| Crystal | Case | Method | Remark | Computed ⟨E⟩ − E_VBM of the Sb s gap level [eV] | Computed Sb-s impurity band bottom relative to EV [eV] | Computed upper edge of the Sb s impurity band in the gap, above the VBM [eV] | Filling of the Sb s level in the gap [%] | Fraction of the Sb s level in the band gap residing on Sb [%] |
|---|---|---|---|---|---|---|---|---|
| Sb-doped InGaZnO4 (R3m, 11.1% of Ga sites substituted, 1.4×10²¹ cm⁻³) | crystalline, Ga and Zn in distinct layers, ordered neutral dopants, lattice constants fixed at pristine r2SCAN values, dopant site symmetry m, SOC neglected | HSE06 on r2SCAN geometries | not checked against measurements; another form is close in energy, and other methods may prefer it | 2.24 | 2.15 | 2.33 | 100 | 32 |